Calculated properties

Formula & Space group & Case & Theory & ⁷⁵As nuclear quadrupole coupling constant [MHz] & Spin density integrated over the atom's Voronoi cell [electrons] \\
\hline
zinc-blende GaAs & F$\bar{4}$3m & vacancy–nitrogen defect pair (V$_{\mathrm{Ga}}$–N$_{\mathrm{As}}$), charge -1, spin 1, about Cs symmetry, nucleus: As with 4 Ga at 2.45 to 2.48 Å, 4.08 Å from the atom with the most spin, mean of 2 alike & r²SCAN on HSE06 geometries & 12.3 & 0.046 \\